Computed values

| Crystal | Space group | System | Functional | Result |
|---|---|---|---|---|
| Mg3Fe4Pd6ZnAl6 | Pmmm | (001) surface | r2SCAN meta-GGA | surface energy γ 1.49 J/m² |
| AlO4SbSr | P4/nmm, no. 129 | - | r2SCAN meta-GGA | magnetic moment 0.00 μB per atom |
| Fe4Ru2Sb3Sc2Zr | I4/mmm, no. 139 | - | GGA-PBEsol | shear modulus G 89 GPa; E 231 GPa |
| CmSBr | Pmmn, no. 59 | - | r2SCAN+rVV10 | density 6.59 g cm⁻³; energy above the convex hull of competing phases 49 meV/atom; cohesive energy (E_coh) 5.05 eV/atom |
| Cu3InMnO6Sn | C2, no. 5 | start: HSE06 | spin-polarised G0W0 from HSE06 (with r2SCAN+U's spin-orbit coupling added) | G0W0(HSE06) quasiparticle gap including SOC 2.43 eV; conduction band edge spin splitting (HSE06+G0W0 with SOC) 0.00 eV; HSE06+G0W0+SOC energy of the lowest empty d level relative to the conduction band minimum 3.39 eV |
| Cr2GeTe3 | P6_3/mmc, no. 194 | - | r2SCAN+rVV10 | cell volume per atom 24.1 Å³/atom |
| CaFe2La3N6P2Ti2 | P4mm, no. 99 | - | r2SCAN meta-GGA | magnetic moment 0.03 μB per atom |
| Sr3P2 (tristrontium diphosphide) | Pnma, no. 62 | - | r2SCAN meta-GGA | magnetic moment 0.00 μB per atom |